| Formula | Symmetry | System | Method | Remark | Result |
|---|---|---|---|---|---|
| HfZrO4 | Pc | C on O's site next to La on Zr's site, polar orthorhombic phase, Hf and Zr in alternate (001) planes, charge 0, spin 1/2, on the O site with 1 Hf and 2 Zr at a mean 2.11 Å, about C1 symmetry, nucleus: O with 2 Hf at 2.15 to 2.18 Å and 2 Zr at 2.15 to 2.36 Å, 2.55 Å from the atom with the most spin | DD-PBE0 on HSE06 geometries | - | isotropic ¹⁷O hyperfine coupling a -18.6 MHz; axial ¹⁷O hyperfine coupling b (A∥ = a + 2b) -5.09 MHz; net spin on the atom (in its Voronoi cell) 0.034 electrons |
| monoclinic HfO2 | P21/c | La on Hf's site next to interstitial Li, charge +2, spin 1, about C1 symmetry, nucleus: O with 3 Hf at 2.11 to 2.26 Å, 1 O at 2.22 Å and 1 Li at 2.26 Å, 2.22 Å from the atom with the most spin | HSE06 | - | isotropic ¹⁷O hyperfine coupling a -32.1 MHz; axial ¹⁷O hyperfine coupling b (A∥ = a + 2b) -33.9 MHz; quadrupole coupling eQVzz/h of ¹⁷O -7.00 MHz; field-gradient asymmetry η 0.23; net spin on the atom (in its Voronoi cell) 0.419 electrons; net s spin on the atom (in its PAW sphere) 0.011 electrons |
| alpha-Al2O3 | R-3c | Ni on Al's site, charge 0, spin 1/2, about C1 symmetry, nucleus: O with 3 Al at 1.83 to 1.93 Å and 1 Ni at 1.96 Å, 1.96 Å from the atom with the most spin | r2SCAN on HSE06 geometries | in a test radical the isotropic part was over 25% off the all-electron value | isotropic ¹⁷O hyperfine coupling a -48.6 MHz; axial ¹⁷O hyperfine coupling b (A∥ = a + 2b) -12.1 MHz |
| monoclinic zirconia | P2₁/c, #14 | substitutional manganese on the zirconium site (Mn_Zr), charge -2, spin 5/2, about C1 symmetry, nucleus: O with 2 Zr at 1.98 to 2.07 Å and 1 Mn at 2.12 Å, 2.12 Å from the atom with the most spin | PBEsol on HSE06 geometries | - | isotropic ¹⁷O hyperfine coupling a -7.75 MHz; axial ¹⁷O hyperfine coupling b (A∥ = a + 2b) -0.97 MHz; quadrupole coupling eQVzz/h of ¹⁷O -0.96 MHz; net spin on the atom (in its Voronoi cell) 0.059 electrons |
| β-Ga2O3 | C2/m | Pd on Ga's site, charge 0, spin 1/2, on the Ga site with 6 O at a mean 2.00 Å, about C1 symmetry, nucleus: O with 2 Ga at 1.84 to 1.95 Å and 1 Pd at 2.02 Å, 2.02 Å from the atom with the most spin | PBEsol on HSE06 geometries | - | isotropic ¹⁷O hyperfine coupling a -21.2 MHz; axial ¹⁷O hyperfine coupling b (A∥ = a + 2b) -5.59 MHz; quadrupole coupling eQVzz/h of ¹⁷O 6.65 MHz; net spin on the atom (in its Voronoi cell) 0.032 electrons |
| B1 magnesium oxide | - | lithium–titanium complex (Li_Mg–Ti_Mg), charge 0, spin 1/2, about Cs symmetry, nucleus: O with 1 Ti at 2.09 Å and 5 Mg at 2.12 to 2.13 Å, 2.09 Å from the atom with the most spin, mean of 2 alike | PBEsol on HSE06 geometries | - | isotropic ¹⁷O hyperfine coupling a 2.13 MHz; axial ¹⁷O hyperfine coupling b (A∥ = a + 2b) -4.37 MHz; quadrupole coupling eQVzz/h of ¹⁷O 0.87 MHz; net spin on the atom (in its Voronoi cell) 0.032 electrons |